Simulation summary

Task: estimate the HSE06 result for Hg₂CuBSe₄ (#121).
Answer: calculated electronic band gap 0.85 eV

Q: What does HSE06 give for Mg₂Te₃O₈ (#15)?
A: The calculated electronic band gap is 4.92 eV.

Q: What does r2SCAN give for YCoSn (Pnma) (no spin)?
A: The calculated electronic band gap is 0.00 eV.

Task: estimate the r2SCAN result for K₂SrCdSb₂ (potassium strontium cadmium antimonide) (#26).
Answer: calculated electronic band gap 0.72 eV

Task: estimate the an optimally tuned hybrid with spin-orbit coupling result for ordered Ge₀.₅Si₀.₅O₂ (#82).
Answer: calculated electronic band gap 9.02 eV

Task: estimate the r2SCAN+U result for AgCrF₆ (silver chromium fluoride) (#2).
Answer: calculated electronic band gap 0.71 eV

Q: What does DD-r2SCANH with spin-orbit coupling give for Ce₂ThO₆ (cerium thorium oxide) (#71)?
A: The calculated electronic band gap is 3.48 eV.

Q: What does DD-r2SCANH with spin-orbit coupling give for Mg₂Zr₅O₁₂ (magnesium zirconium oxide) (#2)?
A: The calculated electronic band gap is 6.59 eV.